HISS run on monoclinic ZrO2 (P2_1/c), substitutional As impurity at the O site (As_O), O sublattice position coordinated by 3 Zr atoms, mean separation 2.09 Å, total spin magnetization 1 μB (charge state 0), 0 μB (charge state -1) (remark: it has rearranged away from the named sites; one charge is never the lowest (negative U); such values missed their lab check) finished: relaxation energy (charge 0, from the geometry of charge -1) = 0.94 eV, Huang Rhys factor (charge 0, from the geometry of charge -1) = 23, effective phonon energy (charge 0, along the 0/-1 configuration coordinate) = 34 meV, relaxation energy (charge -1, from the geometry of charge 0) = 0.97 eV, Huang Rhys factor (charge -1, from the geometry of charge 0) = 23, effective phonon energy (charge -1, along the 0/-1 configuration coordinate) = 36 meV
HSE06 (partly with r²SCAN force constants) + T-matrix run on alpha-Al2O3 (R-3c), substitutional La impurity at the Al site (La_Al), neutral charge state, relaxed off-site La configuration (remark: not checked against measurements) finished: lowest resonant phonon-scattering frequency (sharp or broad, from the scattering phase shifts) = 3.6 THz
optB88-vdW//rev-vdW-DF2 run on reaction Rh(CH2CHCHCH2)(Cp)* → Rh(Cp)* + CH2CHCHCH2* on Rh(211) precovered with 1.7 (Cp) per nm², slab cell with a surface area of 1.78 nm² (remark: the same calculation in rev-vdW-DF2 missed its lab check on clean surfaces' barriers; the layer rearranges into a higher form than its reference, and a lower one may exist; the search may have missed a lower arrangement of the layer) finished: activation barrier from the adsorbed reactant = 0.39 eV, energy of the transition state relative to the gas-phase reactant = -2.33 eV, energy of the transition state less that on the clean surface, both relative to the gas = 1.37 eV
HSE06 ΔSCF on r²SCAN+rVV10 geometries run on amorphous SiO2 (OSiMe3: 2.1 nm⁻², OH: 2.1 nm⁻²), C atom (in C2HF3O2; bonded to 2 O and C, and to C of the surface) of reacted CF3COOH (turned into C3H4F3O2 (with CH3 from the slab, on Si)), adsorbate coverage of 0.69 per nm² (remark: its lab check passed, but had no case like this; one small patch, and a learned potential made the glass; the surface is metastable, as it has a lower form; other products may be lower) finished: core-level C 1s binding energy (from the vacuum level of the adsorbate-free surface, calibrated to one measured line) = 293.62 eV
PBEsol on HSE06 geometries run on HfO2/SiO2/Si0.75Ge0.25(001) (channel strained to Si), Si dangling bond (backed by one Ge, one O and one Si) with added Br (charge 0; 0.2 Å into the Si0.75Ge0.25 from the Si0.75Ge0.25/SiO2 interface at the channel's upper face; nearest its centre are Si at 1.1 Å, Br at 1.1 Å and O at 2.4 Å) in a stack (remark: atoms' shifts narrowly missed their lab check; one small model of the interface; the alloy is an ordered stand-in) finished: initial-state O 1s binding-energy shift caused by the defect (one atom 3.4 Å from the defect's centre) = 0.00 eV, initial-state Si 2p binding-energy shift caused by the defect (one atom 3.6 Å from the defect's centre) = -0.03 eV, initial-state Si 2p binding-energy shift caused by the defect (one atom 3.7 Å from the defect's centre) = 0.01 eV, initial-state O 1s binding-energy shift caused by the defect (one atom 3.8 Å from the defect's centre) = -0.04 eV, initial-state Si 2p binding-energy shift caused by the defect (one atom 3.8 Å from the defect's centre) = -0.01 eV, initial-state O 1s binding-energy shift caused by the defect (one atom 3.9 Å from the defect's centre) = -0.06 eV
r²SCAN on HSE06 geometries run on alpha-quartz GeO2 (P3121), Al on Ge's site next to P on Ge's site, charge +1, spin 1/2, about C1 symmetry, nucleus: Al with 4 O at 1.69 to 1.85 Å, part of the defect, 1.85 Å from the atom with the most spin (remark: HSE06, which gave the structure, may spread the hole too far; the isotropic part lacks core polarization) finished: isotropic ²⁷Al hyperfine coupling a = -28.8 MHz, axial ²⁷Al hyperfine coupling b (A∥ = a + 2b) = 0.55 MHz
rev-vdW-DF2 run on Pt substituting for one Mo atom at a depth of 4.6 Å in Si-terminated hexagonal MoSi2(10-11) (remark: this method missed its lab check on pure metals) finished: substitution energy (Pt taken from solid Pt, Mo returned to solid Mo) = 1.21 eV
ωB97X-D3(BJ) run on oxidative addition IrH(PF3)3(g) + CH3OH(g) → IrH2(CH3O)(PF3)3(g) (remark: a species has a lower, rearranged form; a species is a high-lying triplet, not what would really form) finished: reaction entropy at 298 K and 1 bar = -143.9 J/(mol K), zero-point contribution to the reaction enthalpy = -9.2 kJ/mol
RPBE on r²SCAN geometries run on CoSi2 (Fm-3m), Ca migration by the vacancy mechanism, on Si's site, paired with a vacancy of Si (remark: the same calculation in r2SCAN missed its lab check; an upper bound) finished: activation energy of diffusion at a fixed vacancy concentration = 0.16 eV
r²SCAN run on IrAl (Pm-3m), O at a vacancy of Ir near Ir on Al's site finished: relaxation volume (216-site supercell) = -0.3 Å³, distance from the defect atom to the nearest Al atom = 1.96 Å, Bader charge of the O defect atom = -1.65 e
ωB97M-V/SMD//B3LYP-D4 with 12 explicit outer waters and a learned potential's vibrations run on the aqueous conversion of [La(C6H5O2)(H2O)7]²⁺ (dodecahedral, singlet, ligand bound by 1 phenolic O, protonated at phenolic O) to [La(C6H5O2)(H2O)6]²⁺ (square antiprismatic, singlet, ligand bound by 1 phenolic O and 1 phenolic OH, protonated at coordinated phenolic O), balanced by liquid water; ligand, in any protonation state: catecholate (remark: not checked against measurements; unsure by about 10 kJ/mol) finished: standard Gibbs energy change at 25 °C = 6.0 kJ/mol
rev-vdW-DF2 on r²SCAN+rVV10 geometries run on amorphous MgSiO3, reaction Mg-O + NH3 → Mg-NH2 + H-O of one molecule with one Mg-O bond, at one 1.91 Å bond picked for a low transition state, with the attacked Mg bonded to 5 O, and the leaving O to 1 Si and 2 Mg at angles of 88° and 170° to the bond (remark: the same calculation in r2SCAN+rVV10 missed its lab check on reaction energies; a learned potential made the glass; other bonds change too; the search is unsure in glasses with a metal; the attacked bond doesn't fully break) finished: reaction energy (from the free gas and the empty glass, negative if favourable) = -0.28 eV
transition-state theory with Eckart tunneling on r²SCAN-D4//ωB97X-D3(BJ) run on gas-phase protolysis SiH(N(CH3)2)3 + PH3 → CH3N(CH3)Si(N(CH3)2)(PH2)N(CH3)CH3 + H2 (remark: the same calculation in ωB97M-V missed its lab check on rates) finished: log10 of the rate constant in cm³ molecule⁻¹ s⁻¹ (100 °C, high-pressure limit) = -44.7, log10 of the rate constant in cm³ molecule⁻¹ s⁻¹ (200 °C, high-pressure limit) = -38.3, log10 of the rate constant in cm³ molecule⁻¹ s⁻¹ (300 °C, high-pressure limit) = -34.0, log10 of the rate constant in cm³ molecule⁻¹ s⁻¹ (400 °C, high-pressure limit) = -31.0
LDA on PBEsol geometries run on amorphous Zr3Al, melt-quenched (remark: a learned potential made the glass) finished: density of states at the Fermi level = 1.0 states/(eV atom), energy above the Pm-3m crystal = 0.193 eV/atom
HSE06 run on Al7BN8 (Cm), interstitial Cl (Cl_i), ordered compound, μi set to the pure elements (remark: a lower state may be missing; not checked against measurements) finished: formation energy with Fermi level at valence band top (charge -3) = 16.10 eV
HSE06 run on interstitial H close to the a-Al2O3/(-201)-oriented β-Ga2O3 interface, 0.2 Å into the β-Ga2O3 from interface 1, bonded to 1 O at charge +1, bonded to 3 Al at charge -1 (remark: one site in one model) finished: net spin moment (charge state 0) = 1 μB, intrinsic atomic orbital (IAO) charge of the H atom (charge state 0) = 0.05 e, largest Hirshfeld spin of one atom, on H (charge state 0) = 0.30 μB